Computed values

Crystal  Space group  Theory  Absorption cross section per unit volume of a small sphere in water from 400 to 700 nm [μm²/μm³]  Absorption cross section per unit volume of a small sphere in water from 700 to 1350 nm [μm²/μm³]
Co1 In1 Pt1 Zr1  F4̄3m, no. 216  DFT (r2SCAN)  9.9  3.8
Ba1 Sc1 Zn4  P6/mmm, no. 191  DFT (r2SCAN)  21  5.7
Ir1 Mn2 V1  Fm3̄m, no. 225  DFT (r2SCAN)  7.6  3.9
Sr3Mn2RhO9  P-3m1  r²SCAN+U  19  15
La3 Pt6 Zn2  Im3̄m, no. 229  DFT (r2SCAN)  16  4.9
Al2 Au1 Co1  P4/mmm, no. 123  DFT (r2SCAN)  15  6.0
In2 Rh1 Y5  Pbam, no. 55  DFT (r2SCAN)  21  5.9
Pd1 S2 Se2  P1̄, no. 2  DFT (r2SCAN)  27  7.8